Zr3Ru4Si4 (space group Immm) / PBE / net magnetic moment: 0.00 μB per atom
NaBeSb (space group P-6m2) / r2SCAN / net magnetic moment: 0.00 μB per atom
NaZnP (space group P4/nmm) / r²SCANh / net magnetic moment: 0.00 μB per atom
CsLiHgSe2 (space group I-4m2) / r²SCAN+rVV10 / net magnetic moment: 0.00 μB per atom
Ca4Hg3Fe2O10 (space group R-3m) / PBEsol / net magnetic moment: 0.00 μB per atom
Ba2LuSbO6 (space group Fm-3m) / r2SCAN / net magnetic moment: 0.00 μB per atom
RbCd(CO3)F (space group P-6c2) / r2SCAN / net magnetic moment: 0.00 μB per atom
BaAg2 (space group Fd-3m) / PBE / net magnetic moment: 0.00 μB per atom
ScPt2Si2 (space group Pbcm) / r2SCAN / net magnetic moment: 0.00 μB per atom
NaMnCd3P3 (space group Pm) / r²SCAN+rVV10 / net magnetic moment: 0.00 μB per atom
CaY2As2 (space group P4/mbm) / PBE / net magnetic moment: 0.00 μB per atom
Ti2Si (space group I4/mcm) / r2SCAN / net magnetic moment: 0.00 μB per atom
SrMgGe2O6 (space group C2/c) / HSE06 / net magnetic moment: 0.00 μB per atom
Cd(OCN)2 (space group C2/m) / r²SCAN+rVV10 / net magnetic moment: 0.00 μB per atom
Rh2Te (space group Fm-3m) / PBE / net magnetic moment: 0.00 μB per atom
(N2H4)(Se2Br2)2 (space group P-1) / r²SCAN+D4 / net magnetic moment: 0.00 μB per atom